Computed values

| Crystal | Space group | System | Method | Remark | Result | observed |
|---|---|---|---|---|---|---|
| Ag3AsS3 | R3c, No. 161 | neutral Ag_As defect, 28-atom cell | GGA-PBEsol | doubtful: the moment doesn't fit the electron count, so bands are partly filled on this k-mesh | total spin moment per cell 0.704 μ_B; largest single-site spin moment (m_max) 0.057 μ_B | - |
| C2Mg2O3Se3 | C2, No. 5 | P_O defect (3-fold site), 1 in 9 | GGA-PBE | - | ΔE_sub 4.5 eV | - |
| ordered TiGe0.5Si1.5 | C2221, No. 20 | Al_Ge defect, 1 in 4 | GGA-PBEsol | - | density of states N(E) averaged over approximately EF ± 0.4 eV 0.394 states/eV per atom | - |
| NaLuO2 | I41/amd | Li substituting for Na, 1 in 8 | HSE06@PBE | - | calculated widest band gap in the vicinity of the Fermi level 5.912 eV; calculated HOMO-LUMO gap 5.912 eV | - |
| ordered Rb0.5K0.5Cl (11-20) | R-3m, No. 166 | 4.5 Å film | PBE+D3(BJ) | - | calculated Eg (direct) 4.553 eV | - |
| N4O4SbTa3 | Cm, No. 8 | - | GGA-PBE | - | cell volume per atom 14 Å³ per atom | - |
| IrMn3 | - | (0001) film, about 8 Å thick, with Al for the outermost Mn | GGA-PBEsol | - | density of states N(E) averaged over approximately EF ± 0.2 eV 0.960 states/eV per atom | - |
| C4Hf3Ta | P4/mmm, No. 123 | - | r²SCAN | - | density of states N(E) averaged over approximately EF ± 0.4 eV 0.185 states/eV per atom | - |
| ordered Sn0.25Si0.75 | Cmcm, No. 63 | - | GGA-PBE | - | density of states N(E) averaged over approximately EF ± 0.4 eV 0.176 states/eV per atom | - |
| galena (PbS) | - | (110)-oriented surface, 12.5 Å film | HSE | - | calculated bandgap energy 1.6 eV | bulk PbS (NaCl type, Fm-3m): band gap 0.42 eV |
| Ge2Sc2Se5 | P-3m1, No. 164 | sheet, 2 layers | HSE | - | calculated bandgap energy 1.3 eV | - |
| cubic O3SnSr | Pm-3m, No. 221 | - | revPBE | - | longitudinal acoustic velocity (polycrystalline average) 6.457 km/s; transverse wave speed cT in a polycrystalline solid 3.871 km/s; θD^el 524.4 K | - |
| S4SnTi (110) | Imma, No. 74 | 7.5 Å film | GGA-PBEsol | - | EA 5.5 eV | - |
| Au | - | - | DFT-LDA | - | density of states N(E) averaged over approximately EF ± 0.2 eV 0.299 states/eV per atom; avg. Fermi velocity vF 13.03 10⁵ m/s | - |
| Ba2LaCu2TaO8 | P4/mmm | F substituting for O (2-fold site), 1 in 16 | SevenNet-0 (machine-learned potential) | - | ΔE_sub -0.9 eV | - |
| LiCu2F5 | Cmcm | (001) surface, 4.9 Å film | revPBE | doubtful | E_vac − EF 6.4 eV | - |